optPBE-vdW predicts that Bi2STeBr2 (space group P3m1) has a bulk modulus of 19 GPa.

PET-OMat-S (machine-learned potential) predicts that trigonal Cd2MgS2Te (space group P3m1, #156) has a lowest optical phonon at the zone centre (negative if imaginary) of 33.74 cm⁻¹.

HSE06 predicts that cubic LiTiCu4 (space group F-43m, #216) has a volume of 13.4 Å³/atom.

r2SCAN predicts that tetragonal ZrZnAl2 (space group P4/mmm, #123) (at the lattice parameters of ZrAuAl2) has a density of states within about 0.2 eV of the Fermi level of 0.240 states/eV per atom.

HSE06 gives orthorhombic Cd3STe2 (space group Imm2, #44) (-3% (001) biaxial strain, out-of-plane dimension fixed) a lowest optical phonon at the zone centre (negative if imaginary) of 31.73 cm⁻¹.

SevenNet-l3i5+D3(BJ) (machine-learned potential) gives orthorhombic Al2NP (space group Pmc2_1, #26) (uniaxial strain ∥ [010]: -4.5%) an energy relative to the unstrained cell of 9.625 meV/atom and a uniaxial stress, positive in tension of -4.791 GPa.

PET-OMat-S (machine-learned potential) gives tetragonal CaNiZnAl2 (space group I4mm, #107) a volume of 18.2 Å³/atom.

r2SCAN+SOC gives hexagonal RbCd5 (space group P6/mmm, #191) (at the lattice parameters of RbAu5) a density of states within about 0.2 eV of the Fermi level of 0.428 states/eV per atom.

MACE-MPA-0 (machine-learned potential) predicts that tetragonal BaNiRhP2 (space group I-4m2, #119) has a shear modulus (Hill average) of 34.13 GPa, a Young's modulus (Hill average) of 87.69 GPa, an elastic constant C11 of 133.9 GPa, an elastic constant C12 of 37.96 GPa, an elastic constant C13 of 47.54 GPa and an elastic constant C33 of 86.42 GPa.

PBEsol predicts that orthorhombic ordered Al0.5In0.25Ga0.25As0.25Sb0.75 (space group Amm2, #38) has a shear modulus (Hill average) of 26.84 GPa, a Young's modulus (Hill average) of 68.63 GPa, a Poisson's ratio (Hill average) of 0.279, a Vickers hardness (empirical estimate) of 4.053 GPa, a longitudinal speed of sound in a polycrystal of 4.223 km/s and a transverse speed of sound in a polycrystal of 2.340 km/s.

r2SCAN predicts that InGa2P2Sb (space group Cm) has a mean distance from the P site to its 4 nearest neighbours of 2.476 Å.

r2SCAN predicts that rhombohedral Zr2Ir3Al2 (space group R-3m, #166) has a formation energy of -0.90 eV/atom.

AK13 gives cubic AlVO4 (space group Fd-3m, #227) (remark: doubtful) an electron effective mass of 3.45 m_e.

r2SCAN gives CdHg3Te4 (space group I-42m) (+6.75% shear strain between [001] and [110]) a mean distance to the nearest neighbour of 2.832 Å, a shortest distance from Cd to its first shell of neighbours of 2.824 Å and a longest distance from Cd to its first shell of neighbours of 2.862 Å.

rVV10 gives monoclinic BiSbSeTe2 (space group P2/m, #10) (uniaxial strain ∥ [010]: +0.75%) a volume of 33.2 Å³/atom.

optB88-vdW gives monoclinic Ca2Sn3O8 (space group C2/m, #12) (uniaxial strain ∥ [010]: +2%) an energy relative to the unstrained cell of 2.644 meV/atom and a uniaxial stress, positive in tension of 2.935 GPa.

r2SCAN predicts that Sc2Al3N5 (space group Imm2) has a lattice constant a of 3.222 Å, a lattice constant b of 16.71 Å, a lattice constant c of 4.414 Å, a density of 3.366 g/cm³ and a mean distance to the nearest neighbour of 1.934 Å.

WC gives LaPb2 (space group I41/amd) a density of states within about 0.2 eV of the Fermi level of 0.580 states/eV per atom.

SevenNet-0 (machine-learned potential) predicts that cubic perovskite SrFeO3 (space group Pm-3m, #221) has a lowest optical phonon at the zone centre (negative if imaginary) of 117.2 cm⁻¹.

r2SCAN gives cubic ordered CaS0.75Se0.25 (space group Pm-3m, #221) a density of 2.904 g/cm³, a mean distance to the nearest neighbour of 2.884 Å, a lattice constant a of 5.767 Å and a mean distance from the Ca site to its 6 nearest neighbours of 2.884 Å.

HSE06 gives Ga3AlN4 (space group I-42m) (+2.4% biaxial strain in the (001) plane) a calculated band gap of 3.36 eV. As measured, Al0.25Ga0.75N (alloy) has an optical gap of 4.2 eV (film, nanostructure, 10 K, approximate absorption edge, waveguide layer in GaN quantum dot heterostructure, photoluminescence excitation).

PBEsol predicts that trigonal SrMgO2 (space group P3_121, #152) has a formation energy of -2.66 eV/atom.

RS-DDH gives trigonal NiRe2O8 (space group P-3m1, #164) (+3% (0001) biaxial strain, out-of-plane dimension fixed) a magnetic moment of 0.18 μB/atom.

PBEsol predicts that Pb3CdSe2Te2 (space group R3m) (remark: doubtful) has an electron effective mass of 0.20 m_e.

r2SCAN predicts that monoclinic Ga4Al2AsP5 (space group Cm, #8) has a formation energy of -0.57 eV/atom.

revTPSS predicts that MnCo3Al2 (space group P4/mmm) has a magnetic moment of 0.73 μB/atom.

MACE-MPA-0 (machine-learned potential) predicts that hexagonal VIrCo (space group P6_3/mmc, #194) (+1.5% (0001) biaxial strain) (remark: without LO-TO splitting) has a highest zone-center phonon of 202 cm-1.

r2SCAN predicts that rhombohedral Ti2CuAl3 (space group R-3m, #166) (+2.25% (11-20) biaxial strain, out-of-plane dimension fixed) has a density of states within about 0.2 eV of the Fermi level of 0.448 states/eV per atom, a spin polarisation near the Fermi level of -43.94 %, a largest spin moment on one atom of 0.843 μB, an energy relative to the unstrained cell of 14.50 meV/atom and a mean in-plane stress, positive in tension of 6.495 GPa.

PBEsol predicts that cubic Y2PtPd (space group Fm-3m, #225) (remark: without LO-TO splitting) has a highest zone-center phonon of 178 cm-1.

HSE06 predicts that CsLiTeBr4Cl2 (space group C2) (remark: doubtful: it includes the strain energy of another functional's geometry) has an energy of mixing from CsLiTeCl6 and CsLiTeBr6 in the P312 structure of -0.301 meV/atom.

HISS predicts that tetragonal AuCuSc2Te4 (space group I-42m, #121) has a volume of 31.8 Å³/atom.

WC predicts that tetragonal ScZnIn2 (space group P4/mmm, #123) has a bulk modulus of 79 GPa.